Calculated properties

amorphous form of InGaZnO4, O atom (of a hydroxyl; neighbours Zn at 2.00 Å (which has 4 O), In at 2.17 Å (3 O); H at 0.976 Å; 0.98 Å from the defect) at interstitial H (charge -1; as a hydroxyl; nearest metals In at 2.6 Å, Zn at 2.6 Å, Ga at 2.7 Å, Ga at 2.8 Å and In at 3.0 Å) by HSE06 ΔSCF on r2SCAN geometries (remark: a learned potential made the glass; metals trap two of the electrons, and in HSE06 such forms are almost never as stable as charge +1; includes a lasting rearrangement of the glass; without the cell's charged background, about 0.2 eV higher per unit of positive charge) → O 1s chemical shift in binding energy, referenced to the average of all O sites in the defect-free film 0.23 eV